orthorhombic ordered Sc<sub>0.5</sub>In<sub>0.5</sub>N in Pmmn, (010) surface plane, 4.6 Å film; DFT (PBEsol); ionization potential (IP): 4.2 eV
SnBiSbTe4 in C2/m, sheet, 2 layers; DFT (PBE); ionization potential (IP): 4.8 eV
trigonal B<sub>2</sub>NP in P3m1, (11-20) surface plane, 8.6 Å film; DFT-LDA; ionization potential (IP): 4.9 eV
TiSiC2 in R3m, (11-20) surface, 4.8 Å film; DFT (PBEsol); ionization potential (IP): 4.2 eV
orthorhombic Al<sub>3</sub>AsPSb in Imm2, (010) surface plane, 8.2 Å film; DFT (PBE); ionization potential (IP): 4.9 eV
monoclinic ordered AlAs<sub>0.25</sub>Sb<sub>0.75</sub> in Cm, (010) surface plane, 6.4 Å film; HSE03 (remark: doubtful: the step to a band edge, which was taken from another method's bands, may not hold here); ionization potential (IP): 5.3 eV
Ga8Se5Te2S, sheet; PBEsol+D3(BJ); ionization potential (IP): 5.6 eV
alpha-cristobalite SiO2 in P41212, (001) surface, 7.0 Å film; DFT (PBE); ionization potential (IP): 8.1 eV; vs expt.: SiO2 (amorphous): ionisation energy = 9.4 eV
trigonal lead bromide (PbBr<sub>2</sub>) in P-3m1, atomically thin sheet, 1 layer; r2SCAN meta-GGA; ionization potential (IP): 7.3 eV
GeBi2Te4 in R-3m, sheet, 1 layer; vdW-DF-cx; ionization potential (IP): 5.4 eV
rhombohedral ordered Si<sub>0.5</sub>Ge<sub>0.25</sub>Sn<sub>0.25</sub> in R3m, (11-20) surface plane, 4.1 Å film, hydrogen-capped; HSE06 hybrid DFT; ionization potential (IP): 5.4 eV
O3-type NaCrS2 in R-3m, (11-20) surface, 5.3 Å film; r2SCAN+rVV10; ionization potential (IP): 4.1 eV
S<sub>2</sub>Sb<sub>3</sub>Sc<sub>3</sub>SeTe<sub>6</sub>, atomically thin sheet; DFT (PBE) (remark: doubtful); ionization potential (IP): 3.5 eV
SnSiO4 in P-421m, (100) surface, 4.5 Å film; DFT (PBE); ionization potential (IP): 7.8 eV
tetragonal cadmium beryllium selenide (CdBe<sub>4</sub>Se<sub>5</sub>) in I-4m2, (100) surface plane, 3.7 Å film; DFT (PBEsol); ionization potential (IP): 5.2 eV
monoclinic ordered Mg<sub>0.25</sub>Cd<sub>0.25</sub>Zn<sub>0.5</sub>O in Cm, (010) surface plane, 8.4 Å film; DFT (PBE); ionization potential (IP): 5.8 eV
Bi4Se5Te in C2/m, sheet, 2 layers; PBE+D3(BJ); ionization potential (IP): 5.5 eV
ordered PtSTe<sub>0.25</sub>Se<sub>0.75</sub>, atomically thin sheet; HSE06@PBE (remark: doubtful); ionization potential (IP): 6.6 eV
orthorhombic ordered Cd<sub>0.8</sub>Zn<sub>0.2</sub>Te in Imm2, (100) surface plane, 9.2 Å film; DFT (PBE); ionization potential (IP): 5.3 eV
Bi2O2BrCl in Imma, sheet, 2 layers; PBE+D3(BJ); ionization potential (IP): 7.2 eV
rhombohedral ordered InP<sub>0.5</sub>As<sub>0.5</sub> in R3m, (11-20) surface plane, 10.6 Å film; HSE06 hybrid DFT; ionization potential (IP): 5.4 eV
zinc-blende InP, (110) surface plane, 16.6 Å film; DFT (PBEsol); ionization potential (IP): 5.2 eV; vs expt.: ionisation energy = 5.69 eV ((110) face, photothreshold)
cubic cesium potassium tin chloride (CsKSnCl<sub>6</sub>) in F-43m, (110) surface plane, 3.7 Å film; WC; ionization potential (IP): 7.0 eV
hexagonal indium telluride (InTe) in P-6m2, atomically thin sheet, 2 layers; DFT (PBEsol); ionization potential (IP): 5.1 eV
Ga4AlSb5 in R3m, (11-20) surface, 6.5 Å film; PBE0 (remark: doubtful: the step to a band edge, which was taken from another method's bands, may not hold here); ionization potential (IP): 5.3 eV
ferroelectric LiO<sub>3</sub>Ta, (11-20) surface plane, 7.8 Å film; DFT (PBE); ionization potential (IP): 7.0 eV
monoclinic ordered BiSbSe<sub>1.5</sub>Te<sub>1.5</sub> in Cm, atomically thin sheet, 3 layers; RPBE+D3 (remark: doubtful); ionization potential (IP): 5.2 eV
BiSbTe3 in R3m, sheet, 2 layers; PBE+D3; ionization potential (IP): 4.9 eV
rhombohedral cadmium chloride (CdCl<sub>2</sub>) in R-3m, atomically thin sheet, 2 layers; LAK; ionization potential (IP): 8.5 eV
orthorhombic silver tantalum sulfide (AgTaS<sub>3</sub>) in Cmcm, (110) surface plane, 6.5 Å film; DFT (PBEsol); ionization potential (IP): 5.4 eV
chalcopyrite CuGaSe2 in I-42d, (110) surface, 7.9 Å film; HSE06+D3(BJ); ionization potential (IP): 5.8 eV
orthorhombic GeN<sub>2</sub>Zn, (100) surface plane, 5.5 Å film; HSE06@PBE; ionization potential (IP): 6.6 eV